First-principles data

According to PBEsol on HSE06 geometries, an O vacancy with added H (charge +1; 0.3 Å into the amorphous Al2O3 from the interface; nearest its centre are H at 0.0 Å, Si at 1.5 Å and O at 2.5 Å) in a stack of all-amorphous Al₂O₃-on-SiO₂ stack (remark: atoms' shifts narrowly missed their lab check; one small model of the interface; includes a wider rearrangement of the stack) has a change in initial-state O 1s binding energy caused by the defect at one atom 3.6 Å from its centre of 0.33 eV, a change in initial-state Al 2p binding energy caused by the defect at one atom 3.7 Å from its centre of 0.63 eV and a change in initial-state Al 2p binding energy caused by the defect at one atom 3.8 Å from its centre of 0.33 eV.
According to PBEsol on HSE06 geometries, an O vacancy with added N (charge +3; spin moment 2 μB; 0.2 Å into the amorphous InGaZnO4 from the interface; nearest its centre are N at 0.0 Å, O at 1.2 Å and In at 2.3 Å) in a stack of all-amorphous SiO₂-on-InGaZnO₄ stack (remark: atoms' shifts narrowly missed their lab check; one small model of the interface; includes a wider rearrangement of the stack; atoms move off their sites) has a change in initial-state O 1s binding energy caused by the defect at one atom 3.5 Å from its centre of 0.54 eV, a change in initial-state Si 2p binding energy caused by the defect at one atom 3.6 Å from its centre of 1.00 eV, a change in initial-state O 1s binding energy caused by the defect at one atom 3.7 Å from its centre of 0.86 eV and a change in initial-state Ga 2p binding energy caused by the defect at one atom 3.8 Å from its centre of 0.45 eV.
According to PBEsol on HSE06 geometries, a Si dangling bond (backed by three O) with added F (charge 0; 2.9 Å into the amorphous SiO2 from the interface; nearest its centre are F at 0.8 Å, Si at 0.8 Å and O at 2.0 Å) in a stack of Si(001) with an overlayer of SiO₂ (remark: atoms' shifts narrowly missed their lab check; one small model of the interface) has a change in initial-state O 1s binding energy caused by the defect at one atom 4.2 Å from its centre of 0.07 eV and a change in initial-state O 1s binding energy caused by the defect at one atom 4.4 Å from its centre of 0.02 eV.
According to PBEsol on HSE06 geometries, a regular C-C bond with added H (charge +1; 0.2 Å into the 4H-SiC from the interface at the Si face (0001) of 4H-SiC; nearest its centre are C at 1.1 Å, H at 1.4 Å and C at 1.5 Å) in a stack of model 4 of SiO₂ on polar 4H-SiC surfaces (remark: atoms' shifts narrowly missed their lab check; one small model of the interface; the passivant doesn't stay bonded at the defect) has a change in initial-state O 1s binding energy caused by the defect at one atom 2.7 Å from its centre of 0.66 eV, a change in initial-state C 1s binding energy caused by the defect at one atom 2.8 Å from its centre of 0.34 eV, a change in initial-state Si 2p binding energy caused by the defect at one atom 3.1 Å from its centre of 0.42 eV, a change in initial-state O 1s binding energy caused by the defect at one atom 3.1 Å from its centre of 1.35 eV, a change in initial-state Si 2p binding energy caused by the defect at one atom 3.6 Å from its centre of 0.80 eV and a change in initial-state Si 2p binding energy caused by the defect at one atom 3.8 Å from its centre of 1.27 eV.
At the PBEsol on r2SCAN geometries level, an O vacancy (2.0 Å into the monoclinic HfO2(010) from the electrode's outer plane; nearest its centre are O at 0.1 Å, Hf at 1.9 Å and Ti at 2.0 Å) in a stack of stack of HfO₂ (monoclinic, (010) orientation) between TiN(001) electrodes with its oxygen content raised by 3.7 atoms/nm² (remark: atoms' shifts narrowly missed their lab check; one small model of the interface; includes a wider rearrangement of the stack; atoms move off their sites; the defect has rebonded away from its first site) shows a change in initial-state O 1s binding energy caused by the defect at one atom 0.1 Å from its centre of -0.16 eV, a change in initial-state Hf 4f binding energy caused by the defect at one atom 1.9 Å from its centre of 0.00 eV, a change in initial-state Ti 2p binding energy caused by the defect at one atom 2.0 Å from its centre of -0.23 eV, a change in initial-state Hf 4f binding energy caused by the defect at one atom 2.0 Å from its centre of -0.30 eV, a change in initial-state O 1s binding energy caused by the defect at one atom 2.6 Å from its centre of 0.20 eV and a change in initial-state N 1s binding energy caused by the defect at one atom 2.7 Å from its centre of 0.19 eV.
At the PBEsol on HSE06 geometries level, an O vacancy (charge 0; 1.1 Å into the amorphous Al2O3 from the interface at the N face (000-1) of Al0.25Ga0.75N; nearest its centre are N at 0.2 Å, Al at 1.7 Å and Al at 1.7 Å) in a stack of Al2O3 on Al0.25Ga0.75N(0001) (remark: atoms' shifts narrowly missed their lab check; one small model of the interface; the glass has partly ordered; atoms move off their sites) shows a defect-induced O 1s core-level binding energy shift (initial-state approximation, single atom at 3.3 Å from the defect centre, higher-valued of 2 groups there) of -0.06 eV and a change in initial-state Ga 2p binding energy caused by the defect at one atom 3.3 Å from its centre of 0.39 eV.
According to PBEsol on r2SCAN geometries, Ti on Hf's site (2.1 Å into the amorphous HfO2 from the electrode's outer plane; nearest its centre are Ti at 0.0 Å, O at 1.9 Å and O at 2.0 Å) in a stack of pair of (001) TiN electrodes separated by amorphous HfO₂ and amorphous SiO₂ (stack enriched in O by 1.7 atoms/nm²) (remark: atoms' shifts narrowly missed their lab check; one small model of the interface; includes a wider rearrangement of the stack) has a change in initial-state O 1s binding energy caused by the defect at one atom 1.9 Å from its centre of 0.17 eV, a defect-induced O 1s BE shift without final-state effects (one atom 2.0 Å from the defect center, lower signed value of the 2 site types there) of 0.12 eV, a defect-induced O 1s core-level binding energy shift (initial-state approximation, single atom at 2.0 Å from the defect centre, higher-valued of 2 groups there) of 0.25 eV, a change in initial-state N 1s binding energy caused by the defect at one atom 2.0 Å from its centre of 0.37 eV, a defect-induced O 1s BE shift without final-state effects (one atom 2.1 Å from the defect center, lower signed value of the 2 site types there) of 0.03 eV and a defect-induced O 1s core-level binding energy shift (initial-state approximation, single atom at 2.1 Å from the defect centre, higher-valued of 2 groups there) of 0.11 eV.
According to PBEsol on HSE06 geometries, interstitial H (charge +1; 1.6 Å into the amorphous Al2O3 from the interface; nearest its centre are H at 0.0 Å, O at 1.0 Å and O at 1.8 Å) in a stack of all-amorphous ZrO₂-on-Al₂O₃ stack (remark: atoms' shifts narrowly missed their lab check; one small model of the interface) has a change in initial-state O 1s binding energy caused by the defect at one atom 1.0 Å from its centre of 1.82 eV, a change in initial-state O 1s binding energy caused by the defect at one atom 1.8 Å from its centre of 0.37 eV, a defect-induced Al 2p BE shift without final-state effects (one atom 2.3 Å from the defect center, lower signed value of the 2 site types there) of 0.17 eV, a defect-induced Al 2p core-level binding energy shift (initial-state approximation, single atom at 2.3 Å from the defect centre, higher-valued of 2 groups there) of 0.62 eV, a change in initial-state Al 2p binding energy caused by the defect at one atom 2.5 Å from its centre of 0.64 eV and an average initial-state O 1s BE shift due to the defect for 2 atoms 2.5 Å from its center of 0.31 eV.
According to PBEsol on HSE06 geometries, interstitial H (charge +1; 1.3 Å into the amorphous SiO2 from the interface; nearest its centre are H at 0.0 Å, O at 1.0 Å and O at 1.9 Å) in a stack of SiO₂/Si₀.₇₅Ge₀.₂₅(110) system with the in-plane lattice parameter fixed to that of Si (remark: atoms' shifts narrowly missed their lab check; one small model of the interface) has a change in initial-state O 1s binding energy caused by the defect at one atom 1.0 Å from its centre of 2.71 eV, a change in initial-state O 1s binding energy caused by the defect at one atom 1.9 Å from its centre of 1.00 eV, a change in initial-state Si 2p binding energy caused by the defect at one atom 2.3 Å from its centre of 1.16 eV, a change in initial-state Si 2p binding energy caused by the defect at one atom 2.5 Å from its centre of 0.89 eV, a change in initial-state O 1s binding energy caused by the defect at one atom 2.6 Å from its centre of 0.86 eV and a change in initial-state O 1s binding energy caused by the defect at one atom 2.7 Å from its centre of 0.47 eV.
According to PBEsol on HSE06 geometries, a Si dangling bond (backed by three Si) (charge +1; 1.0 Å into the Si from the Si/SiO2 interface at the channel's upper face; nearest its centre are Si at 0.0 Å, Si at 2.3 Å and Si at 2.3 Å) in a stack of Al-incorporated HfO₂/SiO₂ on Si(001) (remark: atoms' shifts narrowly missed their lab check; one small model of the interface) has a change in initial-state O 1s binding energy caused by the defect at one atom 3.3 Å from its centre of 0.31 eV, an average initial-state Si 2p BE shift due to the defect for 2 atoms 3.6 Å from its center of 0.29 eV, a change in initial-state Si 2p binding energy caused by the defect at one atom 3.7 Å from its centre of 0.29 eV, a change in initial-state Si 2p binding energy caused by the defect at one atom 3.9 Å from its centre of 0.26 eV, an average initial-state Si 2p BE shift due to the defect for the 2 atoms in the lower-valued of 2 groups 4.0 Å from its center of 0.26 eV and a defect-induced Si 2p core-level binding energy shift (initial-state approximation, single atom at 4.0 Å from the defect centre, higher-valued of 2 groups there) of 0.36 eV.
At the PBEsol on HSE06 geometries level, an O vacancy with added N (charge +2; spin moment 1 μB; 2.6 Å into the amorphous InGaZnO4 from the interface; nearest its centre are N at 0.0 Å, O at 1.3 Å and Ga at 1.9 Å) in a stack of all-amorphous Al₂O₃-on-InGaZnO₄ stack (remark: atoms' shifts narrowly missed their lab check; one small model of the interface; includes a wider rearrangement of the stack; atoms move off their sites) shows a change in initial-state O 1s binding energy caused by the defect at one atom 1.3 Å from its centre of 2.51 eV, a change in initial-state Ga 2p binding energy caused by the defect at one atom 1.9 Å from its centre of 0.35 eV, a change in initial-state In 3d binding energy caused by the defect at one atom 2.2 Å from its centre of -0.04 eV, a change in initial-state In 3d binding energy caused by the defect at one atom 2.7 Å from its centre of 0.59 eV, a change in initial-state O 1s binding energy caused by the defect at one atom 2.8 Å from its centre of -0.11 eV and a defect-induced O 1s BE shift without final-state effects (one atom 2.9 Å from the defect center, lower signed value of the 2 site types there) of 0.12 eV.
At the PBEsol on HSE06 geometries level, interstitial H (charge -1; 2.3 Å into the amorphous SiO2 from the interface; nearest its centre are H at 0.0 Å, Si at 1.5 Å and O at 2.4 Å) in a stack of all-amorphous HfO₂-on-SiO₂ stack (remark: atoms' shifts narrowly missed their lab check; one small model of the interface) shows a change in initial-state O 1s binding energy caused by the defect at one atom 2.7 Å from its centre of -0.47 eV, a change in initial-state O 1s binding energy caused by the defect at one atom 2.8 Å from its centre of -0.23 eV, a change in initial-state Si 2p binding energy caused by the defect at one atom 2.8 Å from its centre of -0.86 eV, a change in initial-state Si 2p binding energy caused by the defect at one atom 3.0 Å from its centre of -0.13 eV, a change in initial-state O 1s binding energy caused by the defect at one atom 3.1 Å from its centre of -0.23 eV and a change in initial-state Si 2p binding energy caused by the defect at one atom 3.1 Å from its centre of -0.38 eV.
At the PBEsol on HSE06 geometries level, interstitial H (charge +1; 4.7 Å into the amorphous HfO2 from the interface; nearest its centre are H at 0.0 Å, O at 1.0 Å and O at 1.5 Å) in a stack of amorphous HfO2 on amorphous Al2O3 (remark: atoms' shifts narrowly missed their lab check; one small model of the interface) shows a defect-induced O 1s core-level binding energy shift (initial-state approximation, single atom at 3.1 Å from the defect centre, higher-valued of 2 groups there) of 0.21 eV, a defect-induced O 1s BE shift without final-state effects (one atom 3.4 Å from the defect center, lower signed value of the 2 site types there) of 0.12 eV, a defect-induced O 1s core-level binding energy shift (initial-state approximation, single atom at 3.4 Å from the defect centre, higher-valued of 2 groups there) of 0.22 eV and a change in initial-state O 1s binding energy caused by the defect at one atom 3.5 Å from its centre of 0.26 eV.
At the PBEsol on HSE06 geometries level, interstitial H (charge +1; 1.4 Å into the amorphous SiO2 from the interface; nearest its centre are H at 0.0 Å, O at 1.0 Å and O at 2.1 Å) in a stack of (100)-oriented orthorhombic Hf₀.₅Zr₀.₅O₂ on amorphous SiO₂ (remark: atoms' shifts narrowly missed their lab check; one small model of the interface; the alloy is an ordered stand-in) shows a defect-induced O 1s core-level binding energy shift (initial-state approximation, single atom at 3.2 Å from the defect centre, higher-valued of 2 groups there) of 0.42 eV, a change in initial-state Si 2p binding energy caused by the defect at one atom 3.2 Å from its centre of 0.30 eV, a defect-induced O 1s BE shift without final-state effects (one atom 3.3 Å from the defect center, lower signed value of the 2 site types there) of 0.22 eV and a defect-induced O 1s core-level binding energy shift (initial-state approximation, single atom at 3.3 Å from the defect centre, higher-valued of 2 groups there) of 0.53 eV.
According to PBEsol on r2SCAN geometries, Mo on Al's site (1.9 Å into the amorphous Al2O3 from the electrode's outer plane; nearest its centre are Mo at 0.0 Å, O at 2.0 Å and O at 2.1 Å) in a stack of Mo(110)/a-Al₂O₃/Mo(110) stack with 6.2 extra O atoms per nm² (remark: atoms' shifts narrowly missed their lab check; one small model of the interface; the stack has a lower, rebuilt form; includes a wider rearrangement of the stack) has a defect-induced O 1s core-level binding energy shift (initial-state approximation, single atom at 3.4 Å from the defect centre, higher-valued of 2 groups there) of -0.21 eV, a change in initial-state O 1s binding energy caused by the defect at one atom 3.5 Å from its centre of -0.13 eV and a change in initial-state Al 2p binding energy caused by the defect at one atom 3.6 Å from its centre of -0.44 eV.
According to PBEsol on HSE06 geometries, an O vacancy with added 2 H (charge +2; 0.1 Å into the amorphous InGaZn4O7 from the interface; nearest its centre are H at 0.8 Å, H at 1.4 Å and O at 2.0 Å) in a stack of all-amorphous HfO₂-on-InGaZn₄O₇ stack (remark: atoms' shifts narrowly missed their lab check; one small model of the interface; includes a wider rearrangement of the stack) has a change in initial-state O 1s binding energy caused by the defect at one atom 2.9 Å from its centre of 0.28 eV, a change in initial-state O 1s binding energy caused by the defect at one atom 3.0 Å from its centre of 0.14 eV, an average initial-state O 1s BE shift due to the defect for 2 atoms 3.1 Å from its center of 0.38 eV, a change in initial-state Zn 2p binding energy caused by the defect at one atom 3.1 Å from its centre of 0.12 eV, a change in initial-state Hf 4f binding energy caused by the defect at one atom 3.1 Å from its centre of 0.42 eV and a change in initial-state O 1s binding energy caused by the defect at one atom 3.3 Å from its centre of 0.38 eV.
According to PBEsol on HSE06 geometries, an O vacancy with added N (charge -1; 5.3 Å into the amorphous Al2O3 from the interface; nearest its centre are N at 0.0 Å, Al at 1.8 Å and Al at 1.9 Å) in a stack of amorphous Al2O3 on amorphous In3GaZn2O8 (remark: atoms' shifts narrowly missed their lab check; one small model of the interface) has a change in initial-state O 1s binding energy caused by the defect at one atom 3.1 Å from its centre of -0.29 eV, a change in initial-state O 1s binding energy caused by the defect at one atom 3.3 Å from its centre of -0.36 eV, a change in initial-state Al 2p binding energy caused by the defect at one atom 3.4 Å from its centre of -0.45 eV and a change in initial-state Al 2p binding energy caused by the defect at one atom 3.6 Å from its centre of -0.40 eV.
According to PBEsol on r2SCAN geometries, Al on Zr's site (3.1 Å into the orthorhombic Hf0.5Zr0.5O2 from the electrode's outer plane that the polarization points towards; nearest its centre are Al at 0.0 Å, O at 1.8 Å and O at 1.8 Å) in a stack of orthorhombic Hf₀.₅Zr₀.₅O₂ capacitor with W(001) electrodes and 6.0 excess oxygen atoms per nm² (remark: atoms' shifts narrowly missed their lab check; one small model of the interface; the stack has a lower, rebuilt form) has a defect-induced O 1s XPS binding energy shift in the initial-state approximation for an atom located 1.8 Å from the center of the defect, ranked 3rd of the 3 types there in descending order of value of -1.11 eV, a defect-induced initial-state O 1s binding-energy shift for one atom 1.8 Å from the defect center (2nd highest value among 3 site types at that distance) of -0.38 eV, an initial-state O 1s binding-energy shift caused by the defect (mean over 2 atoms 1.8 Å from the defect's centre, the highest in value of 3 sorts there) of 0.05 eV, a change in initial-state O 1s binding energy caused by the defect at one atom 2.3 Å from its centre of -0.31 eV, a change in initial-state O 1s binding energy caused by the defect at one atom 2.8 Å from its centre of -0.08 eV and a change in initial-state O 1s binding energy caused by the defect at one atom 2.9 Å from its centre of 0.13 eV.
At the PBEsol on HSE06+D3(BJ) geometries level, an O dangling bond (backed by one Hf) with F in place of the O (charge 0; 1.3 Å into the amorphous HfO2 from the interface; nearest its centre are F at 0.0 Å, Hf at 1.9 Å and O at 2.8 Å) in a stack of 1L WSe₂ covered by amorphous HfO₂ (remark: atoms' shifts narrowly missed their lab check; one small model of the interface) shows a change in initial-state O 1s binding energy caused by the defect at one atom 3.9 Å from its centre of -0.04 eV, a change in initial-state Hf 4f binding energy caused by the defect at one atom 4.0 Å from its centre of -0.04 eV and an average initial-state O 1s BE shift due to the defect for 2 atoms 4.0 Å from its center of 0.01 eV.